First-principles data

- Ag₂CeBa₂S₅ (space group C2/m, No. 12): r2SCAN + SOC spin splitting of the valence band 0.00 meV, spin-splitting coefficient αVB 0.00 eV Å, SOC-induced conduction-band spin splitting 0.00 meV, coefficient α of the linear-in-k spin splitting in the conduction band 0.00 eV Å
- Al₆ZnCa₂ (space group C2/m, No. 12): r2SCAN DOS(EF) 0.33 per eV per atom
- Au₄Ba₂GeSb₃ (space group P4̄m2, No. 115): r2SCAN+rVV10 Ge NQCC (absolute value) 53.7 MHz, Ge NQR frequency ν_NQR (highest line) 8.95 MHz
- Pd₂Sr₂Ba (space group P4/mbm, No. 127): r2SCAN plasma frequency ωp 1.92 eV, r.m.s. Fermi speed 4.25 ×10⁵ m/s, ρ0λ product 59.2 ×10⁻¹⁶ Ω m², smallest principal plasma frequency 1.67 eV, plasma frequency along the direction where it is highest 2.35 eV, ρ × λ (best axis) 42.4 ×10⁻¹⁶ Ω m²